DFT results

We ran r²SCAN+rVV10 on the P$\bar{3}$m1 Pr$_{2}$O$_{2}$Se (0001)/F$\bar{4}$3m GaAs (111)B interface and found that its work of separation is 0.980 J m⁻², its minimum atom–atom distance between film and substrate is 1.83 Å and its interfacial dipole energy is -0.795 eV.
When the Fm$\bar{3}$m PtIn$_{2}$ (111)/I4/mmm Ba$_{2}$ZnN$_{2}$ (101) interface, lattice match 2 is calculated with r²SCAN+rVV10 (remark: this method failed a lab check: work of separation), the work of separation is 1.09 J m⁻².
When I41/amd YSi2(001) on Pnma CaSnO3(010) is calculated with r²SCAN+rVV10 (remark: this method failed a lab check: work of separation), the work of separation is 2.29 J m⁻².
We ran r²SCAN+rVV10 on the Pna2$_{1}$ ZnGeN$_{2}$ (010)/R$\bar{3}$m Bi$_{2}$Te$_{3}$ (0001) interface and found that its work of separation is 0.424 J m⁻², its minimum atom–atom distance between film and substrate is 2.83 Å and its interfacial dipole energy is 0.761 eV.
When the P4/nmm LaSF (001)/P6$_{3}$mc CdS (10$\bar{1}$0) interface is calculated with r²SCAN+rVV10, the work of separation is 0.574 J m⁻², the minimum atom–atom distance between film and substrate is 2.67 Å and the interfacial dipole energy is -0.456 eV.
When the Fm$\bar{3}$m Cu (110)/I23 Bi$_{12}$GeO$_{20}$ (110) interface is calculated with r²SCAN+rVV10 (remark: this method failed a lab check: work of separation), the work of separation is 1.08 J m⁻².
When the Pnna BiNbO$_{4}$ (010)/I$\bar{4}$2d AgGaTe$_{2}$ (101) interface is calculated with r²SCAN+rVV10, the work of separation is 0.367 J m⁻², the minimum atom–atom distance between film and substrate is 2.27 Å and the interfacial dipole energy is -1.15 eV.
When the Fm$\bar{3}$m Rh (111)/P4$_{2}$/mnm MgTa$_{2}$O$_{6}$ (101) interface is calculated with r²SCAN+rVV10 (remark: this method failed a lab check: work of separation), the work of separation is 0.947 J m⁻².
When the Pnma Nb$_{2}$C (100)/Im$\bar{3}$m Mo (100) interface is calculated with r²SCAN+rVV10, the work of separation is 5.24 J m⁻², the minimum atom–atom distance between film and substrate is 2.28 Å and the work function of the film minus that of the substrate is -0.547 eV.
When the R$\bar{3}$c Ba$_{3}$W$_{2}$O$_{9}$ (01$\bar{1}$2)/C2/m AlNbO$_{4}$ (110) interface is calculated with r²SCAN+rVV10, the work of separation is 1.16 J m⁻², the minimum atom–atom distance between film and substrate is 1.88 Å and the interfacial dipole energy is -1.63 eV.
When a film of TiAl (101) on Hf-terminated SrHfO$_{3}$ (101) is calculated with r²SCAN+rVV10 (remark: this method failed a lab check: a work of adhesion's change between two substrates), the work of separation is 1.63 J m⁻², the work of adhesion W$_{ad}$ (at most 2γ_metal) is 1.63 J m⁻² and the contact angle (CA) is 102 degrees.
We ran r²SCAN+rVV10 on the I4/m Nb$_{5}$Te$_{4}$ (110)/P6$_{3}$/mmc TaS$_{2}$ (0001) interface and found that its work of separation is 0.650 J m⁻², its minimum atom–atom distance between film and substrate is 2.69 Å and its work function of the film minus that of the substrate is -2.05 eV.